Calculated properties

At the r2SCAN level, the (100) surface of ZrRh2 in Pnma (11.1 Å film) shows a density of states within about 0.2 eV of the Fermi energy of 0.781 states/eV per atom.

At the r²SCAN+D3(BJ)-ATM level, the CaLaYAg (110) surface in P4mm (10.2-Å-thick slab) shows a density of states within about 0.2 eV of the Fermi energy of 1.070 states/eV per atom.

At the LDA level, a 2D sheet of NbTe2 in P-6m2 (1 ML) shows a density of states within about 0.2 eV of the Fermi energy of 1.038 states/eV per atom.

At the HISS level, Mg3HfAu4 in P4/mmm shows a density of states within about 0.2 eV of the Fermi energy of 0.358 states/eV per atom.

At the SOGGA level, the MgLa3Al2 (10-10) surface in P-3m1 (9.3-Å-thick slab) shows a density of states within about 0.2 eV of the Fermi energy of 0.901 states/eV per atom.

At the PBEsol level, the NpOs2Si2 (100) surface in I4/mmm (6.2-Å-thick slab) shows a density of states within about 0.2 eV of the Fermi energy of 2.095 states/eV per atom, a degree of spin polarisation around E_F of 68.93 % and a maximum local spin moment of 3.597 μB.

According to PBEsol, the SrCuSn2 (001) surface in Cmcm (6.8-Å-thick slab) (remark: doubtful) has a density of states within about 0.2 eV of the Fermi energy of 0.618 states/eV per atom.

According to r²SCAN+D3(BJ), GeP in R-3m has a density of states within about 0.2 eV of the Fermi energy of 0.033 states/eV per atom.

At the r2SCAN level, the Sc3Pd2Zn3 (10-10) surface in P-62m (17.9-Å-thick slab) shows a density of states within about 0.2 eV of the Fermi energy of 0.718 states/eV per atom.

At the PBEsol level, the Ti6CoCu5 (001) surface in C2/m (12.6-Å-thick slab) shows a density of states within about 0.2 eV of the Fermi energy of 1.236 states/eV per atom, a degree of spin polarisation around E_F of 0.10 % and a maximum local spin moment of 0.283 μB.

At the PBEsol level, the (10-10) surface of Co5Al in P-62m (3.7 Å film) shows a density of states within about 0.2 eV of the Fermi energy of 1.054 states/eV per atom, a degree of spin polarisation around E_F of -60.67 % and a maximum local spin moment of 1.691 μB.

According to PBEsol, the (010) surface of RhPtGe2 in Pmn21 (16.6 Å film) has a density of states within about 0.2 eV of the Fermi energy of 0.424 states/eV per atom.